First-principles data

GaIn2TeSe2 (#8)
functional: GW (G₀W₀@r²SCAN)
theoretical bandgap energy: 1.5 eV

RhAs, (100) slab, thickness ≈ 11 Å
functional: HSE06
theoretical bandgap energy: 0.0 eV

NbTa3O8F4 (#25)
functional: r2SCAN
theoretical bandgap energy: 2.7 eV

UKF6 (#148), (11-20) face, 7.7 Å thick
functional: HSE06
theoretical bandgap energy: 4.3 eV

BiHf4Sc4As3 (#107)
functional: HSE06
theoretical bandgap energy: 0.0 eV

PtRhGe2 (#31), (0 1 0) face, 11.1 Å thick
functional: rev-vdW-DF2
theoretical bandgap energy: 0.0 eV

WBaN3 (#12)
functional: r²SCAN+D3(BJ)+SOC
theoretical bandgap energy: 1.4 eV

Ti4C2GeSn (P-6m2)
functional: HSE06
theoretical bandgap energy: 0.0 eV

AuY2 (#62)
functional: HSE06
theoretical bandgap energy: 0.0 eV

SrTiO3 (P21/m), (010) surface, 5.8 Å film
functional: HSE12s
theoretical bandgap energy: 5.1 eV
measured: bulk SrTiO3 (cubic perovskite): band gap 3.3 eV (stated as direct at zone centre)

rock-salt PbPo, (1 1 0) face, 13.9 Å thick
functional: TASK
theoretical bandgap energy: 1.2 eV

PtCo2Fe (#119), (1 0 0) face, 3.6 Å thick
functional: HISS
theoretical bandgap energy: 0.0 eV

La3Au2Si4 (C2/m)
functional: HSE06
theoretical bandgap energy: 0.0 eV

Zn2Cd4Se3STe2 (#8)
functional: HSE06
theoretical bandgap energy: 0.7 eV

Ni4Pd4Rh, (100) slab, approximately 8 Å thick, indexed in the ordered unit cell, with Pt on the outermost Ni sites
functional: BEEF-vdW
theoretical bandgap energy: 0.0 eV

La3PAs2 (#71), (0 0 1) face, 12.9 Å thick
functional: HSE06
remark: doubtful: the gap is so narrow that the bands may be crossed or inverted
theoretical bandgap energy: 0.1 eV

Al2Ni2Y (#139), (1 0 0) face, 8.1 Å thick
functional: HSE06
theoretical bandgap energy: 0.0 eV

Pd3K2Te4 (#69), (0 0 1) face, 13.5 Å thick
functional: HSEsol
theoretical bandgap energy: 1.0 eV

AuYSi (#36)
functional: HSE06
theoretical bandgap energy: 0.0 eV

NbTaHf4Se6Te6 (#1)
functional: HSE06+D3(BJ)
theoretical bandgap energy: 0.0 eV

Ga2Ag2SO3 (#5)
functional: optPBE-vdW
theoretical bandgap energy: 0.4 eV

CuNi (#141), (0 0 1) face, 12.2 Å thick
functional: HSE06
theoretical bandgap energy: 0.0 eV

Heusler AlPd2Ti (#225), (1 1 0) face, 15.3 Å thick
functional: HISS
theoretical bandgap energy: 0.0 eV

SnAg3Se4 (#42)
functional: HSE06
theoretical bandgap energy: 0.0 eV

PbCs2Br4 (#12), (1 0 0) face, 12.5 Å thick
functional: r2SCAN
theoretical bandgap energy: 3.5 eV

VHfO4, (001) slab, ~10 Å slab cut parallel to {110} of the tetragonal parent structure, with Se occupying the outermost O sites
functional: HISS
theoretical bandgap energy: 0.0 eV

IrCo2Al (P4/mmm), (110) surface, 3.7 Å film
functional: PBEsol
theoretical bandgap energy: 0.0 eV

Ga2Zn2Y (#139), (1 0 0) face, 12.1 Å thick
functional: HSE06
theoretical bandgap energy: 0.0 eV

NiCo2Te6 (#162), 2D sheet, thickness 1 layer
functional: rVV10
theoretical bandgap energy: 0.0 eV

Ca3FeN3 (Cmcm), (001) surface, 9.9 Å film
functional: PBEsol
theoretical bandgap energy: 0.0 eV

MnMoV2, (110) slab, ca. 8 Å thick, outermost manganese exchanged for iron
functional: optB86b-vdW
theoretical bandgap energy: 0.0 eV

Cu2NaKTe2 (#164), (11-20) face, 8.8 Å thick
functional: HISS
theoretical bandgap energy: 2.8 eV